{"formula": "reduced-density amorphous InGaZnO4 (ρ = 5.24 g cm⁻³)", "case": "O atom (bonded to 2 In and 2 Ga; to 2 In and 1 Ga without the defect; 2.82 Å from the defect) at an O vacancy holding two H (charge +2; as one H on metal and a hydroxyl; the missing O was bonded to 1 In, 1 Ga and 1 Zn; nearest metals Ga at 1.6 Å, Zn at 2.0 Å, Zn at 3.0 Å, In at 3.0 Å and In at 3.6 Å)", "xc": "r²SCAN", "remark": "such values missed their lab check; a learned potential made the glass", "¹⁷O C_Q [MHz]": 2.88, "asymmetry parameter η of the electric field gradient tensor": 0.77}